Calculated properties

With RPBE//rev-vdW-DF2, we obtain for HCO on the (111) surface of rhodium precovered with 3.0 PF<sub>3</sub> species per nm² (slab area 1.01 × 10⁻¹⁴ cm² per cell) (remark: the same calculation in rev-vdW-DF2 missed its lab check on clean surfaces) a formation energy (against CH4(g), H2O(g) and H2(g)) of 1.99 eV. With r2SCAN, we obtain for an N vacancy with added Cl near the interface of SiO2 on the polar faces of GaN (1.3 Å into the GaN from interface 1, the Ga face, (0001), of GaN against SiO2) (remark: one site in one model; the defect moves or rebonds away from this site; not checked against measurements) a binding energy (positive if bound) relative to a free Cl atom (charge +1 before and after) of 2.05 eV. Calculations on a C atom (bonded to 2 H, O and C; one of 3 alike) of intact adsorbed (3-aminopropyl)triethoxysilane on Ru(0001) with one hcp-bound O atom per four top-layer Ru atoms (2×2 periodicity) (adsorption density 0.57 nm⁻²) with PBEsol ΔSCF on r2SCAN+rVV10 geometries (remark: its lab check passed, but had no case like this; the hole is probably overscreened in this small cell) yield a core-level C 1s binding energy (from the Fermi level, calibrated to one measured line) of 287.13 eV. With binary-encounter-Bethe (BEB) theory on Hartree-Fock orbitals with an ωB97M-V threshold, we obtain for gaseous SiMe2Cl2 (name: dichlorodimethylsilane) (remark: this method missed its lab check) a peak total electron-impact ionization cross section of 14.5 Å². With rev-vdW-DF2, we obtain for Al(CH<sub>3</sub>)<sub>3</sub> adsorbed on Mo(321) with an F precoverage of 10.8 nm⁻² (slab area 1.11 × 10⁻¹⁴ cm² per cell) (remark: this method missed its lab check on clean surfaces; a pose with a barely broken bond is lower; an adsorbed state may be short-lived; it may split as it lands; it binds differently on the clean surface) a change in adsorption energy from the clean surface (positive if weaker) of 1.88 eV. Calculations on a Zr atom (bonded to 6 O at 2.01 to 2.47 Å; 4.5 Å from the defect's centre; 6.1 Å into the amorphous Hf0.5Zr0.5O2 from the interface) at interstitial H (charge -1; 3.0 Å into the amorphous Hf0.5Zr0.5O2 from the interface) in a stack of bilayer of a-Hf<sub>0.5</sub>Zr<sub>0.5</sub>O<sub>2</sub> on top of a-SiO<sub>2</sub> with HSE06 ΔSCF (remark: atoms' shifts narrowly missed their lab check; one small model of the interface) yield a core-level Zr 3d binding-energy shift (relative to the same atom without the defect) of -0.13 eV. With HSE06, we obtain for a V<sub>Se</sub> center in zinc-blende ZnSe (lowest formation energy configuration for each q) (remark: not checked against measurements) a change in formation energy at a hydrostatic volume change of -1.5% (charge +2, Fermi level at the valence band top) of 142 meV, a change in formation energy at a hydrostatic volume change of +1.5% (charge +2, Fermi level at the valence band top) of -145 meV, a change in formation energy at -2% biaxial strain in the (001) plane in the most favourable orientation (charge +2, Fermi level at the valence band top) of 256 meV, a change in formation energy at +2% biaxial strain in the (001) plane in the most favourable orientation (charge +2, Fermi level at the valence band top) of 11 meV, a change in formation energy at -1% strain under uniaxial stress along [110] in the most favourable orientation (charge +2, Fermi level at the valence band top) of 127 meV and a change in formation energy at +1% strain under uniaxial stress along [110] in the most favourable orientation (charge +2, Fermi level at the valence band top) of 7 meV. Calculations on W(NtBu)2(NMe2)2 adsorbed on fluorinated bixbyite In2O3(111), with 3.4 bridging F per nm² (undissociated, 0.56 molecules/nm²) with r2SCAN+rVV10 (remark: not checked against measurements; a bond of the surface opens) yield an adsorption energy (negative if bound) of -2.43 eV. Calculations on ZnSe (F-43m) with As replacing 1.56% of the Se atoms (3.4×10²⁰ cm⁻³) (periodic dopants in charge state q = 0, undoped lattice parameters from r2SCAN, w/o SOC) with r2SCAN (remark: not checked against measurements; its carriers are neither clearly free nor bound) yield a band velocity relative to the undoped band's (corrected for the array's band folding, valence band, at the level that one hole per dopant would reach) of 0.77, a spectral weight kept by the unfolded band (valence band, at the level that one hole per dopant would reach) of 55 %, a share of the band on As (valence band, at the level that one hole per dopant would reach) of 15 % and a share of the band on the replaced atom before doping (valence band, at the level that one hole per dopant would reach) of 1.2 %. Calculations on a Sb atom (in C8H23OSb2Si2; bonded to 2 Si and Sb) of the adsorbed product of the step O-Sb(OEt)2* + Sb(SiMe3)3 → O-Sb(OEt)(Sb(SiMe3)2)* + SiMe3(OEt) (earlier: Sb(OEt)3 binds at O-H and loses OEt as EtOH) on (101) face of alpha-cristobalite SiO<sub>2</sub> carrying 4.9 hydroxyls per square nanometre as single silanols (adsorption density 0.61 nm⁻²) with PBEsol ΔSCF on r2SCAN+rVV10 geometries (remark: not checked against measurements; the product may have lower forms; less sure, as electrons probably drifted into a level that the hole pulls down) yield a core-level Sb 3d5/2 binding-energy shift (relative to Sb bonded to 3 Si in gaseous Sb(SiMe3)3) of 0.46 eV. Calculations on an O atom (bonded to 3 Ga; 3.70 Å from the defect) (the lower in coupling of 2 such) at an O vacancy holding one H (charge -1; as H on metal; the missing O was bonded to 4 Ga; nearest metals Ga at 1.4 Å, Ga at 1.8 Å, Ga at 2.3 Å, Ga at 2.5 Å and Ga at 3.3 Å) in amorphous In-Ga-O with In:Ga = 1:5 with HSE06 on r2SCAN geometries (remark: such values missed their lab check; a learned potential made the glass; it may ionize in a larger cell; metals trap two of the electrons, and in HSE06 such forms are almost never as stable as charge +1) yield a quadrupole coupling C_Q of ¹⁷O of 3.36 MHz. With RPBE on rescaled rev-vdW-DF2 geometries, we obtain for O incorporated interstitially just under the mixed Al–Ru termination of RuAl(110) (1.3 × 10¹⁴ O atoms/cm², most stable position down to a depth of 2.15 Å) (remark: the same calculation in rev-vdW-DF2 missed its lab check on pure metals) an absorption energy (O taken from gaseous H2O minus H2, negative if exothermic) of 1.93 eV and an energy relative to O on the surface of 2.33 eV.